Computed values

* HfSn2Se6 in R-3, Sb replacing Se, on 1 of 24 sublattice sites: optB88-vdW (remark: doubtful: it includes the strain energy of another functional's geometry) substitution energy E_sub 0.26 eV
* B20 CoSi in P213, Cu substituting for Si, 1 in 16: vdW-DF2 (remark: doubtful: it includes the strain energy of another functional's geometry) substitution energy E_sub 0.80 eV
* Cs2CaCd2O4 in C2/m, Se replacing O (6-fold site), on 1 of 12 sublattice sites: AM05 (remark: doubtful: it includes the strain energy of another functional's geometry) substitution energy E_sub 1.65 eV
* Tl2Hg3Se4 in C2/c, As substituting for Se (site 1 of 2), 1 in 16: r2SCAN meta-GGA substitution energy E_sub 1.62 eV
* La5Sn3O in P6_3/mcm, Si replacing Sn, on 1 of 12 sublattice sites: r2SCAN meta-GGA (remark: doubtful: it includes the strain energy of another functional's geometry) substitution energy E_sub 0.55 eV
* Hf2CrMn3 in R-3m, Re replacing Mn, on 1 of 12 sublattice sites: DFT (PBEsol) substitution energy E_sub -0.15 eV
* Ag2Ga2Se3Te in C2, Sn replacing Ga, on 1 of 8 sublattice sites: DFT-LDA (remark: doubtful: it includes the strain energy of another functional's geometry) substitution energy E_sub 1.25 eV
* ZrAgZn2 in P4/mmm, Cu substituting for Zn, 1 in 16: PET-OMAD-S (machine-learned potential) substitution energy E_sub 0.37 eV